Calculated properties

ordered AlSb0.75As0.25 in P-43m, Rh(Al), ordered alloy by r2SCAN+rVV10 -> QTAIM charge of the Rh atom with the defect in the +1 charge state -0.30 e